Simulation summary

We ran ensemble Monte Carlo (on r²SCAN's valleys corrected by HSE06) on Al₂BiAs (I-42d, #122) and found that its relative decrease in electron velocity between the peak-velocity field and twice that field is 6 %, its electron peak velocity v_peak is 1.00 10⁷ cm/s, its electric field to reach 90% of the maximum electron drift velocity is 26 kV/cm, its Monte Carlo electron mobility along the field is 4600 cm2/V·s, its average carrier energy for electrons under a 100 kV/cm applied field is 0.354 eV and its electron v_avg from x = 0 to 50 nm under an applied field of 100 kV/cm is 1.69 10⁷ cm/s.